[RPBE//r²SCAN+rVV10] initially clean NiAl(110) after adsorption of 8.7 F atoms per nm², removal of one surface atom as AlF3(g), 0.92 nm² cell (remark: not checked against measurements; a rebuilt layer, which a real surface needn't reach; an upper bound): energy required for removal at the least strongly held site found, any ligands being taken from the surface = 2.77 eV